Computed values

We ran r2SCAN50 on HP1-silicon(IV) sulfide (space group P21/c, monoclinic) (8 GPa) and found that its calculated lowest direct bandgap is 5.586 eV.
We ran HISS on monoclinic BaAs2Sb (space group C2/m, monoclinic) and found that its calculated lowest direct bandgap is 1.367 eV and its hole effective mass (harmonic mean over directions) is 0.861 m_e.